Crystal	Space group	Case	Functional	Remark	Result
amorphous SiO2 surface carrying 4.1 × 10¹⁴ OH/cm²	-	band of the Si-O stretch of O bonded to Mo and Si (the lower in wavenumber of 2 such; one mode per cell) at the reacting site before the step O-H* + (O)2MoCl3* → (O)3MoCl2* + HCl (earlier: MoCl5 binds at O-H and loses Cl as HCl, then the grafted group loses Cl as HCl to another O-H), 1.5 nm² cell	r2SCAN+rVV10	such values missed their lab check in r2SCAN+rVV10; one small patch, and a learned potential made the glass; noisy force constants; less sure, as it couples to atoms that were held	harmonic wavenumber 835 cm-1; harmonic wavenumber with D in place of H 846 cm-1
the reaction Mo((CH3)3CN)(N(CH3)2)2* → Mo(N(CH3)2)2* + (CH3)3CN* on Mo/Si-terminated tetragonal MoSi2(110)	-	-	harmonic transition-state theory on r2SCAN+rVV10//rev-vdW-DF2	the same calculation in rev-vdW-DF2 missed its lab check on barriers	log10 of the forward rate constant in s⁻¹ (200 °C) -0.7; log10 of the forward rate constant in s⁻¹ (300 °C) 1.7; log10 of the forward rate constant in s⁻¹ (400 °C) 3.4; log10 of the backward rate constant in s⁻¹ (300 °C, per site at unit coverages) -5.6
Zn migration along the hcp Ru (20-21)[1-210] symmetric tilt GB	-	-	RPBE	the same calculation in r2SCAN missed its lab check	energy of the substitutional Zn above the most stable state of Zn there 0.00 eV; energy of the pair of substitutional Zn and a vacancy on Ru sites above the most stable state of Zn there 1.61 eV
In0.5Ga0.5As (110) surface, bare before adsorption, with 12.3 × 10¹⁴ Cl atoms/cm² adsorbed	-	1.46 nm² cell	HSE06//r2SCAN+rVV10	a rebuilt layer, which a real surface needn't reach; r2SCAN+rVV10 missed its lab check on level shifts; the alloy is an ordered stand-in	highest occupied level of the slab (relative to vacuum) -6.93 eV; lowest unoccupied level of the slab (relative to vacuum) -5.51 eV
aqueous In(NH2)2(NH3)-NHIn(NH2)2(NH3) + F⁻ reaction (In–N cleavage, InN cluster model)	-	3 further explicit waters, etchant at 1 mol/L, a path on which the metal first binds the new group	PBE0-D3(BJ)/SMD//B3LYP-D4	this method missed its lab check; the metal has fewer neighbors than in many solids, so may react far more easily than its film; the metal may hold too few waters; ωB97M-V's barriers on metals are below measured ones; forms with a further bridge, which can be much lower, were left out	Gibbs energy barrier at 25 °C (largest rise from the reactants or any minimum reached first) 52.9 kJ/mol; log10 of the Eyring rate per bond in s⁻¹ (25 °C, 1 mol/L of etchant) 3.5
4H-carborundum	-	nearest-neighbor Si_{C}–F_{C} pair, in its lowest form at each charge	r2SCAN	not checked against measurements	lowest principal value of the elastic dipole (positive if it expands the crystal) (charge 0) 8.6 eV; middle principal value of the elastic dipole (positive if it expands the crystal) (charge 0) 31.3 eV; highest principal value of the elastic dipole (positive if it expands the crystal) (charge 0) 48.0 eV
NH/TiN(111) (1 ML, bulk-continuation N sites)	-	F atom (bonded to Hf; accepting an H bond from N; one of 4 alike) of intact adsorbed HfF4, coverage 1.08 per nm²	r2SCAN ΔSCF on r2SCAN+rVV10 geometries	not checked against measurements; an idealized termination	core-level F 1s binding-energy shift (relative to F bonded to Hf in gaseous HfF4, after adding the adsorbate-free surface's work function) -6.43 eV; initial-state part of the F 1s shift (relative to F bonded to Hf in gaseous HfF4, after adding the adsorbate-free surface's work function) -4.35 eV; final-state (screening) part of the F 1s shift (relative to F bonded to Hf in gaseous HfF4, after adding the adsorbate-free surface's work function) -2.08 eV
wet-etch step in which aqueous HF2⁻ breaks the Si-O bond of the SiO2 cluster model Si(OSiH3)F2-OSiH3	-	2 further explicit waters, etchant at 1 mol/L, associative path	DLPNO-CCSD(T)/CBS//B3LYP-D4 plus ωB97M-V/SMD solvation	this method missed its lab check	Gibbs energy of the fourth transition state relative to the separated reactants (Si-O breaks, 25 °C) 8.2 kJ/mol; Gibbs energy of the product complex relative to the separated reactants (25 °C) -10.2 kJ/mol
non-crystalline In-Zn oxide of metal composition In:Zn = 2:1	-	In atom (bonded to 6 O; 3.67 Å from the defect) at interstitial H (charge +1; as a hydroxyl; nearest metals In at 2.6 Å, In at 2.7 Å, In at 2.8 Å, In at 2.9 Å and In at 3.0 Å)	LAK on r2SCAN geometries	such values missed their lab check, which had only other elements; a learned potential made the glass	quadrupole coupling C_Q of ¹¹⁵In 276 MHz
amorphous 1:2:1 indium-gallium-zinc oxide	-	O atom (bonded to 2 In and 2 Zn at 1.90 to 2.22 Å), defect-free, quenched sample 5	r2SCAN with semicore states	such values missed their lab check; a learned potential made the glass; the sign means little, as η is near 1	quadrupole coupling C_Q of ¹⁷O -1.28 MHz
freestanding HfO2 membrane with (001) faces and 6 cation layers, derived from the polar oIII polymorph (Pca2_1)	-	polar axis c, with 3 H2O taken up on each face per 26 Å² cell, faces named by its polarization as cut	r2SCAN+rVV10	not checked against measurements; the film left that phase as it relaxed, and what it became depends on the search	excess energy per surface area (mean of both faces, relative to the crystal and free H2O at 0 K) -0.519 J/m²; energy relative to the bulk monoclinic (P21/c) phase and free H2O at 0 K -96.6 meV per cation
elemental silicon-I	-	nearest-neighbor Na_{i}–Au_{Si} pair, net spin 1 μB at charge +1 and 0 μB at charge 0	HISS	the spin is unsure; such values missed their lab check	relaxation energy (charge +1, from the geometry of charge 0) 0.14 eV; Huang Rhys factor (charge +1, from the geometry of charge 0) 6.8; effective phonon energy (charge +1, along the +1/0 configuration coordinate) 21 meV; relaxation energy (charge 0, from the geometry of charge +1) 0.14 eV; Huang Rhys factor (charge 0, from the geometry of charge +1) 6.7; effective phonon energy (charge 0, along the +1/0 configuration coordinate) 21 meV
Al₇N₈Sc	Cm	substitutional Na impurity at the Sc site, atomically ordered alloy	HSE06	this charge state isn't settled	distance from the Na atom to its nearest neighbour, N (charge +1) 2.17 Å; displacement of the Na atom from the lattice site (charge +1) 0.06 Å; distance from the Na atom to its nearest neighbour, N (charge 0) 2.14 Å; displacement of the Na atom from the lattice site (charge 0) 0.07 Å
interstitial Ga in amorphous Mo2C	-	relaxed from the largest voids, mean over sites	PBEsol on r2SCAN geometries	not checked against measurements; a learned potential made the glass	solution energy (against bulk Ga) 1.06 eV
wurtzite AlN with 8.33% Mg and 8.33% Si on the cation sublattice	-	(0001) film at +1% biaxial strain, one quasi-random Al40Mg4Si4N48 cell, uniform polarization reversal through the layered hexagonal structure	r2SCAN+rVV10	not checked against measurements	switching barrier 346.3 meV per formula unit; energy of the reversed state relative to the start, with the dopants left in place 2.1 meV per formula unit; spontaneous polarization (half the charge switched along c) 130.4 μC/cm²
loss of one H atom from adsorbed HfHNF to the Hf/N-terminated HfN(100) surface, leaving HfNF* and H*	-	-	rev-vdW-DF2	-	Hf-H distance in the transition state (breaking bond) 3.43 Å; magnitude of the transition state's imaginary frequency (rigid slab) 347 cm-1; net Bader charge on the adsorbate in the transition state -1.40 e; zero-point correction to the forward barrier -0.06 eV
gas-phase abstraction Rh(EtCp)(chd) + F → Rh(cyclo[CH2CHCHCHCHCH])(EtCp) + HF	-	chd: 1,3-cyclohexadiene	ωB97M-V//ωB97X-D3(BJ)	this method missed its lab check on transition metals' reaction enthalpies	reaction enthalpy at 298 K -223.5 kJ/mol; Gibbs energy of reaction at 100 °C and 1 bar -233.5 kJ/mol; Gibbs energy of reaction at 200 °C and 1 bar -236.2 kJ/mol; Gibbs energy of reaction at 300 °C and 1 bar -238.9 kJ/mol; Gibbs energy of reaction at 400 °C and 1 bar -241.6 kJ/mol
MgZn3Se4	P-43m	Re on Zn's site, an ordered alloy	HSE06	-	lowest stable charge 0.00 e
bare Ta(110)	-	ordered monolayer of the alkyne C20H38 (R-C≡CH → RCC* + ½ H2, R = octadecyl), 3.72 molecules per nm², 2 per cell	optB88-vdW on rev-vdW-DF2 geometries	this kind of calculation missed its lab check; such changes were mostly too negative; noisy by about 0.05 eV	change in work function on coating -0.96 eV
gas-phase ion-pair formation e⁻ + CoCp(PF3) → CoCp⁺ + PF3⁻ + e⁻	-	-	ωB97M-V//ωB97X-D3(BJ)	not checked against measurements	thermochemical threshold energy at 0 K 8.77 eV
Ge dangling bond (backed by three Ge) with added F near the interface of GeO2 on Ge(001) (model 2)	-	0.0 Å into the Ge from interface 2	HISS	one site in one model; the site was built around H, so may be tight; a lower structure may be missing; not checked against measurements	binding energy (positive if bound) relative to a free F atom (charge 0 before and after) 4.41 eV; binding energy (positive if bound) relative to a free F atom (Fermi level at the VBM of Ge) 4.41 eV; binding energy (positive if bound) relative to a free F atom (Fermi level at mid-gap of Ge) 4.20 eV; binding energy (positive if bound) relative to a free F atom (Fermi level at the CBM of Ge) 3.74 eV
reaction Ir(CH2CHCHCH2)(Cp)* → Ir(Cp)* + CH2CHCHCH2* on Ir(211) precovered with 5.5 H per nm²	-	1.82 nm² cell	rev-vdW-DF2	this method missed its lab check on clean surfaces' barriers	activation barrier from the adsorbed reactant 0.17 eV; energy of the transition state relative to the gas-phase reactant -3.15 eV; energy of the transition state less that on the clean surface, both relative to the gas 1.15 eV
amorphous 2:3:1 indium-gallium-zinc oxide	-	Zn atom (bonded to 5 O; 2.94 Å from the defect) at an O vacancy (charge 0; the missing O was bonded to 2 In and 2 Ga; nearest metals Ga at 1.6 Å, In at 1.8 Å, In at 2.5 Å, Ga at 2.8 Å and Zn at 2.9 Å)	r2SCAN	not checked against measurements; a learned potential made the glass; with the core hole its sign may differ	initial-state Zn 1s binding-energy shift (relative to its element's mean in the defect-free film) 0.25 eV; initial-state Zn 1s binding-energy shift (relative to the same atom without the defect) 0.10 eV
a-SrTiO3	-	reaction Sr-O + NH3 → Sr-NH2 + H-O of one molecule with one Sr-O bond, at one 2.41 Å bond picked for a low transition state, with the attacked Sr bonded to 7 O, and the leaving O to 2 Ti and 1 Sr at angles of 106° and 159° to the bond	transition-state theory on r2SCAN+rVV10	not checked against measurements; a learned potential made the glass; other bonds change too; includes the molecule's move from another atom, where it may react more easily; rough, as the saddle's unstable mode wasn't resolved; the attacked bond doesn't fully break; no tunnelling or back reaction	log10 of the prefactor in s⁻¹ (including the zero-point term, 25 °C) 14.7; log10 of the prefactor in s⁻¹ (including the zero-point term, 400 °C) 13.6; log10 of the prefactor in s⁻¹ (including the zero-point term, 900 °C) 13.3
(01-11) surface of hexagonal (P-3m1) La2O3	-	with water at a chemical potential of -1.0 eV from a free molecule's energy at 0 K, lowest termination found	r2SCAN+rVV10	not checked against measurements	water coverage 5.5 H2O per nm²
ditungsten nitride	I41/amd	freestanding 0.64 nm (100) film, 3 atomic layers	PBEsol on rescaled r2SCAN geometries	not checked against measurements	excess energy over the bulk crystal (0 K) 0.548 eV/atom; excess energy per nominal surface area (0 K) 2.36 J/m²
single layer of NbOI2-type NbOI2	-	at +4% strain along the metal-oxygen chain axis with the other axis held, uniform polarization reversal at fixed lattice, s is the path length over all atoms	r2SCAN+rVV10	not checked against measurements	polar displacement of the metals along the metal-oxygen chain axis at s = 0.08 Å 0.24 Å; polar displacement of the metals along the metal-oxygen chain axis at s = 0.17 Å 0.18 Å; polar displacement of the metals along the metal-oxygen chain axis at s = 0.26 Å 0.12 Å; polar displacement of the metals along the metal-oxygen chain axis at s = 0.4 Å 0.03 Å; polar displacement of the metals along the metal-oxygen chain axis at s = 0.51 Å 0.00 Å
Si3N4/GaN (polar faces)	-	N atom (bonded to 3 Si at 1.79 to 1.82 Å; 2.3 Å from the defect's centre; 4.8 Å into the amorphous Si3N4 from the interface at the Ga face (0001) of GaN) at an N vacancy (charge +1; 3.7 Å into the amorphous Si3N4 from the interface at the Ga face (0001) of GaN) in a stack	HSE06 ΔSCF	atoms' shifts narrowly missed their lab check; one small model of the interface; includes a wider rearrangement of the stack; a lower structure may be missing; includes this model's interface dipole	core-level N 1s binding-energy shift (relative to the mean line inside the GaN without the defect) 0.70 eV
Si-rich hydrogenated amorphous silicon nitride (a-SiN:H, 13 at.% H, Si52N56H16 supercell)	-	reaction Si-H + HBr → Si-Br + H2 of one molecule with one Si-H bond, at one 1.49 Å bond picked as typical, with the attacked Si bonded to 2 H and 2 N, and the leaving H to 1 Si, in the product	r2SCAN+rVV10	the glass is a bond-switching model	distance from the attacked Si to the molecule's Br 2.24 Å
amorphous 4:1:1 indium-gallium-zinc oxide	-	O atom (bonded to 4 In; 3.92 Å from the defect) (the lower in coupling of 2 such) at two interstitial H from a split H2 (charge 0; as one H on metal and a hydroxyl; the metals nearest to either H are In at 1.8 Å, In at 2.6 Å, In at 2.6 Å, In at 2.6 Å and In at 2.7 Å)	LAK on r2SCAN geometries	such values missed their lab check; a learned potential made the glass	quadrupole coupling C_Q of ¹⁷O 2.42 MHz
monoclinic zirconium(IV) oxide	-	As_{O}, threefold O site, charge +5, As relaxed off the site, like an interstitial beside a vacancy	r2SCAN	-	distance from As to O (the nearest O among the neighbors of As and of its starting site) 1.80 Å; stretching force constant between As and O (the nearest O among the neighbors of As and of its starting site) 14.8 eV/Å²; distance from As to O (the 2nd nearest O among the neighbors of As and of its starting site) 1.82 Å; stretching force constant between As and O (the 2nd nearest O among the neighbors of As and of its starting site) 13.3 eV/Å²; distance from As to O (the 3rd nearest O among the neighbors of As and of its starting site) 1.90 Å; stretching force constant between As and O (the 3rd nearest O among the neighbors of As and of its starting site) 5.3 eV/Å²
conversion of adsorbed 1,3-cyclohexadiene into cyclo[CH2CHCHCHCHCH]* and H* on Mo(110) precovered with 10.7 O/nm²	-	1.12 nm² cell, chd: 1,3-cyclohexadiene	r2SCAN+rVV10//rev-vdW-DF2	the same calculation in rev-vdW-DF2 missed its lab check on clean surfaces' barriers; the layer has a lower arrangement that the search missed; the layer rearranges into a higher form than its reference, and a lower one may exist	energy of the transition state less that on the clean surface, both relative to the gas 0.69 eV